Simulation summary

monoclinic KRbO2 (space group C2/c, #15), +2.25% uniaxial strain along [001] / PET-MAD-S 1.6+D3(BJ) (machine-learned potential) (remark: without LO-TO splitting) / maximum zone-center phonon frequency (no LO-TO splitting): 877 cm^-1
orthorhombic PtTe2 (space group Pnnm, #58) / r2SCAN (remark: without LO-TO splitting) / maximum zone-center phonon frequency (no LO-TO splitting): 156 cm^-1
tetragonal ScSbSe (space group I4/mmm, #139) / r2SCAN (remark: without LO-TO splitting) / maximum zone-center phonon frequency (no LO-TO splitting): 217 cm^-1
chalcopyrite AlAgSe2 / PBEsol (remark: without LO-TO splitting) / maximum zone-center phonon frequency (no LO-TO splitting): 352 cm^-1
CuC2NH2Br (space group P-1), +1.2% biaxial strain in the (010) plane / rVV10 (remark: without LO-TO splitting) / maximum zone-center phonon frequency (no LO-TO splitting): 3108 cm^-1
tetragonal ScAgFr2Br2Cl4 (space group I4/mmm, #139) / PBEsol (remark: without LO-TO splitting) / maximum zone-center phonon frequency (no LO-TO splitting): 280 cm^-1
KRb3Pd2H4 (space group Amm2), -2.4% uniaxial strain along [010], other dimensions held / MACE-MPA-0 (machine-learned potential) (remark: without LO-TO splitting) / maximum zone-center phonon frequency (no LO-TO splitting): 1694 cm^-1
monoclinic Ga2Te2BrI (space group Cm, #8) / PET-OMat-S+D3(BJ) (machine-learned potential) (remark: without LO-TO splitting) / maximum zone-center phonon frequency (no LO-TO splitting): 272 cm^-1
tetragonal GaAlCu2S4 (space group I-4, #82) / r2SCAN (remark: without LO-TO splitting) / maximum zone-center phonon frequency (no LO-TO splitting): 437 cm^-1
cubic CaNaRb2F6 (space group Fm-3m, #225), at 12 GPa / PET-OMAD-S (machine-learned potential) (remark: without LO-TO splitting) / maximum zone-center phonon frequency (no LO-TO splitting): 573 cm^-1
FeCoAl2 (space group Fm-3m) / BEEF-vdW (remark: without LO-TO splitting) / maximum zone-center phonon frequency (no LO-TO splitting): 360 cm^-1
tetragonal Zn2Hg2CdSe5 (space group I-4m2, #119), -1% biaxial strain in the (001) plane / Stillinger-Weber (force field) (remark: without LO-TO splitting) / maximum zone-center phonon frequency (no LO-TO splitting): 321 cm^-1
tetragonal GaCuNi2 (space group I4/mmm, #139) / HSE06 (remark: without LO-TO splitting) / maximum zone-center phonon frequency (no LO-TO splitting): 266 cm^-1
tetragonal AgPtTi4 (space group P4/mmm, #123) / PBEsol (remark: without LO-TO splitting) / maximum zone-center phonon frequency (no LO-TO splitting): 319 cm^-1
orthorhombic InSbSe3 (space group Cmc21, #36), +1.5% uniaxial strain along [100] / MACE-MPA-0+D3(BJ) (machine-learned potential) (remark: without LO-TO splitting) / maximum zone-center phonon frequency (no LO-TO splitting): 208 cm^-1
rhombohedral HfZnO3 (space group R-3, #148) / r2SCAN (remark: without LO-TO splitting) / maximum zone-center phonon frequency (no LO-TO splitting): 670 cm^-1